NaLiLa4Co2O12 (P2_1/c, #14), element: O by DFT (r2SCAN) → surface oxygen vacancy formation energy -0.11 eV
GeV2MoO10 (P21), element: O by r²SCAN+U → surface oxygen vacancy formation energy 2.71 eV